At the DFT-PBEsol level, Li5PSe (space group No. 123) shows a hole conductivity effective mass (directional harmonic mean) of 0.449 mₑ, a G_Hill of 35.23 GPa, a Young's modulus (Voigt–Reuss–Hill average) of 81.91 GPa, a c11 of 101.0 GPa and a c12 of -3.55 GPa.
According to Stillinger-Weber (force field), Cd3SSeTe (space group No. 44) has a G_Hill of 27.72 GPa, a Young's modulus (Voigt–Reuss–Hill average) of 70.27 GPa, a Poisson's ratio ν_H in the Hill approximation of 0.267, a longitudinal sound speed in the polycrystalline material of 3.961 km s⁻¹, a transverse sound velocity v_t of the polycrystalline aggregate of 2.232 km s⁻¹ and an elastic Debye temperature θ_D of 241.6 K.
According to LDA+SOC, Ga3BN2P2 (space group P3m1) (at 6 GPa) has an average DOS within approximately ±0.2 eV of the Fermi level of 0.112 states/eV per atom.
At the DFT (LDA) level, PtHfO4 (space group No. 65) (relaxed from Cmmm) (remark: doubtful: it includes the strain energy of another functional's geometry) shows an E − E(I41md) of -25.79 meV atom⁻¹.
According to PET-MAD-S 1.6 (machine-learned potential), Ag3Nb4 (space group No. 191) (with the lattice vectors of Nb4Cu3) has a B_0 of 204 GPa.
According to DFT-PBEsol, PrAuAl3 (space group I4mm) has a net magnetization of 0.43 Bohr magnetons per atom.
According to SevenNet-0 (machine-learned potential), BeCaNH (space group No. 156) has an E_f of -0.69 eV per atom.
At the DFT (LDA) level, TaAlPb2O6 (space group No. 123) (ordering with P4/mmm symmetry, 33% of pairs unlike) (remark: doubtful: it includes the strain energy of another functional's geometry) shows a relative energy E_rel (reference: Fm-3m ordering) of 10.98 meV atom⁻¹.
At the DD-RSH-CAM level, SeO3 (space group No. 114) (at p = 6 GPa) shows a calculated minimum direct band gap of 6.094 eV.
According to DFT-HSE06, ZrBi2PbO6 (space group No. 146) has a calculated band gap E_g of 3.34 eV.
At the SevenNet-0 (machine-learned potential) level, U2PN2 (space group No. 164) shows a G_Hill of 65.99 GPa, a Young's modulus (Voigt–Reuss–Hill average) of 171.5 GPa, a c11 of 228.3 GPa, a c12 of 101.0 GPa, a c13 of 107.2 GPa and a c33 of 198.3 GPa.
At the MACE-MPA-0 (machine-learned potential) level, Co2SrGeP (space group No. 8) shows a cell volume per atom of 17.3 Å3/atom.
According to DFT-r2SCAN, Be3CdSe2Te2 (space group No. 160) has a hole conductivity effective mass (directional harmonic mean) of 0.326 mₑ.
According to GW (G0W0@PBEsol), HfSnS4 (space group P-3m1) has a calculated minimum direct band gap of 2.423 eV.
According to DFT-PBEsol, AgZrHf (space group No. 107) has a cell volume per atom of 20.2 Å3/atom.
According to DFT-HSE06, GaAu6Ag2Sb (space group No. 5) has an average DOS within approximately ±0.2 eV of the Fermi level of 0.220 states/eV per atom.